Within PBEsol, the band of the Hf-N stretch of NH2 bonded to Hf (mixed with the rock of NH2 bonded to Hf and Si; one mode per cell) at the reacting site after the step N-HfCl3* + NH3 → N-HfCl2(NH2)* + HCl (earlier: HfCl4 binds at N-H and loses Cl as HCl) on β-Si3N4(0001) with 6.0 NH2/nm² and 6.0 NH/nm² (1.5 nm² cell) (remark: the product may have lower forms) is found to have a mean internuclear distance r of the bonds taking part in the stretch of 2.118 Å.

Within PBEsol, the band of the Hf-Cl stretch of Cl bonded to Hf (one mode per cell) at the reacting site before the step O-HfCl2(OH)* + H2O → O-HfCl(OH)2* + HCl (earlier: HfCl4 binds at O-H and loses Cl as HCl, then H2O replaces the grafted group's Cl with OH, releasing HCl) on OH-terminated α-cristobalite SiO2(101) with 4.9 single Si-OH groups per nm² (1.6 nm² cell) is found to have a mean internuclear distance r of the bonds taking part in the stretch of 2.333 Å.

Within rev-vdW-DF2, the band of the Ga-O stretch of O bonded to Ga and Si (mixed with the symmetric Si-O stretch of O bonded to Ga and Si; the lower in wavenumber of 2 such; one mode per cell) at the reacting site after the step O-H* + O-SiMe2(NMe2)* → (O)2SiMe2* + HNMe2 (earlier: SiMe2(NMe2)2 binds at O-H and loses NMe2 as HNMe2) on amorphous InGaZnO4 with 6.9 OH/nm² (1.2 nm² cell) (remark: one small patch, and a learned potential made the glass; the product may have lower forms) is found to have a mean internuclear distance r of the bonds taking part in the stretch of 1.820 Å.

Within rev-vdW-DF2, the band of the C-H stretch of CH3 bonded to N (the higher in wavenumber of 2 such; one mode per cell) at the reacting site after the step SiMe3(NMe2) → SiMe3* + NMe2* on Mo(110), with half a layer of O in threefold hollows (2×1) (1.1 nm² cell) (remark: the product may have lower forms) is found to have a mean internuclear distance r of the bonds taking part in the stretch of 1.107 Å.

Within rev-vdW-DF2, the band of the antisymmetric Co-O stretch of O bonded to three Co and Mo (one mode per cell) at the reacting site after the step MoOCl4 → MoOCl3* + Cl* on bare Co(0001) (0.8 nm² cell) (remark: the product may have lower forms) is found to have a mean internuclear distance r of the bonds taking part in the stretch of 1.977 Å.

The band of the C-C stretch of CH3 bonded to C (one mode per cell) at the reacting site before the step Et* + H* → C2H6 (earlier: C2H6 dissociates at a bond to H) on Ru(0001) (clean) (1.0 nm² cell) was studied in PBEsol, where its mean internuclear distance r of the bonds taking part in the stretch equals 1.533 Å.

The band of the C-C stretch of CH3 bonded to C (mixed with the C-C stretch of C bonded to three C and Ru; skeletal bend at Ru bonded to six C and O; the lower in wavenumber of 2 such; one mode per cell) at the reacting site after the step Ru(dmbd)(CO)3 → Ru(dmbd)(CO)2* + CO (dmbd = 2,3-dimethylbutadiene) on hydroxylated (0001) surface of α-Al2O3 at a bridging OH coverage of 15.3 nm⁻² (1.4 nm² cell) was studied in r2SCAN+rVV10 (remark: the product may have lower forms), where its mean internuclear distance r of the bonds taking part in the stretch equals 1.499 Å, its Cartesian interatomic force constant along the bond equals 20.6 eV/Å² and its contrib. of named motion to band equals 38 %.

Within rev-vdW-DF2, the band of the symmetric Hf-Cl stretch of Cl bonded to Hf (one mode per cell) at the reacting site after the step HfCl3* → HfCl2* + Cl* (earlier: HfCl4 dissociates at its bond to Cl) on unpassivated Si(100) reconstructed into asymmetric dimers with p(2×2) periodicity (1.2 nm² cell) (remark: the product may have lower forms) is found to have a mean internuclear distance r of the bonds taking part in the stretch of 2.306 Å.

The band of the C-C stretch of CH bonded to two C and Ir (mixed with the bend of CH bonded to two C and Ir; the 2nd highest in wavenumber of 3 such; one mode per cell) at the reacting site after the step RuCp2 → Ru(C5H5)* + C5H5* on Ir(111) (clean) (1.0 nm² cell) was studied in rev-vdW-DF2 (remark: the product may have lower forms), where its mean internuclear distance r of the bonds taking part in the stretch equals 1.484 Å.

Within r2SCAN+rVV10, the band of the Ge-S stretch of SH bonded to Ge (one mode per cell) at the reacting site after the step S-H* + MoO2Cl2 → S-MoO2Cl* + HCl on Ge(100)-(2×1) surface made up of H–Ge–Ge–SH dimers with all SH groups on one side of the row (1.3 nm² cell) (remark: the product may have lower forms) is found to have a mean internuclear distance r of the bonds taking part in the stretch of 2.236 Å and a Cartesian interatomic force constant along the bond of 10.7 eV/Å².

Within rev-vdW-DF2, the band of the antisymmetric W-O stretch of O bonded to Si and three W (the higher in wavenumber of 2 such; one mode per cell) at the reacting site after the step SiMe3(NMe2) → SiMe3* + NMe2* on W(110) covered by half a monolayer of O in 3-fold hollow sites with (2×1) periodicity (1.1 nm² cell) (remark: the product may have lower forms) is found to have a mean internuclear distance r of the bonds taking part in the stretch of 2.146 Å.

The band of the symmetric N-C stretch of CH3 bonded to N (mixed with the rock of CH3 bonded to N; 3 modes per cell) at the reacting site after the step Si-H* + Hf(NMe2)4 → Si-Hf(NMe2)3* + HNMe2 on 4H-SiC(0001) slab with one H adsorbed on every first-layer Si atom (1.0 nm² cell) was studied in PBEsol (remark: the product may have lower forms), where its mean internuclear distance r of the bonds taking part in the stretch equals 1.447 Å.

Within r2SCAN+rVV10, the band of the Hf-Cl stretch of Cl bonded to Hf (mixed with the In-O stretch of O bonded to Hf and two In; the higher in wavenumber of 2 such; one mode per cell) at the reacting site after the step HfCl4 → HfCl3* + Cl* on adsorbate-free bixbyite-structure In2O3(111) (1.8 nm² cell) (remark: the product may have lower forms) is found to have a mean internuclear distance r of the bonds taking part in the stretch of 2.316 Å, a Cartesian interatomic force constant along the bond of 15.0 eV/Å² and a contrib. of named motion to band of 64 %.

Within PBEsol, the band of the O-H stretch of hydrogen-bonded OH bonded to two Hf (the 3rd highest in wavenumber of 3 such; one mode per cell) at the reacting site before the step O-H* + (O)2HfCl2* → (O)3HfCl* + HCl (earlier: HfCl4 binds at O-H and loses Cl as HCl, then the grafted group loses Cl as HCl to another O-H; one surface proton had also moved) on hydroxylated monoclinic HfO2(001), with 7.6 bridging OH per nm² (1.1 nm² cell) is found to have a mean internuclear distance r of the bonds taking part in the stretch of 1.034 Å.

The band of the antisymmetric C-H stretch of CH3 bonded to N (4 modes per cell) at the reacting site after the step SiMe3* → SiMe2* + Me* (earlier: SiMe3(NMe2) dissociates at its bond to NMe2) on bare Al(111) (1.1 nm² cell) was studied in r2SCAN+rVV10 (remark: the product may have lower forms), where its mean internuclear distance r of the bonds taking part in the stretch equals 1.095 Å and its Cartesian interatomic force constant along the bond equals 29.0 eV/Å².

Within PBEsol, the band of the symmetric C-H stretch of CH3 bonded to Si (3 modes per cell) at the reacting site after the step SiMe3(NMe2) → SiMe3* + NMe2* on bare Cu(100) (1.0 nm² cell) (remark: the product may have lower forms) is found to have a mean internuclear distance r of the bonds taking part in the stretch of 1.107 Å.

Within rev-vdW-DF2, the band of the symmetric Ti-Cl stretch of Cl bonded to Rh and Ti (one mode per cell) at the reacting site before the step TiCl3* → TiCl2* + Cl* (earlier: TiCl4 dissociates at its bond to Cl) on Rh(111) (clean) (1.0 nm² cell) is found to have a mean internuclear distance r of the bonds taking part in the stretch of 2.312 Å.